Simulation summary

DFT (LDA) run on Mg3ICl5 (space group P31m, No. 157) (remark: doubtful: it includes the strain energy of another functional's geometry) finished: mixing enthalpy with respect to P-3m1 MgI2 and P-3m1 MgCl2 = 19.33 meV atom⁻¹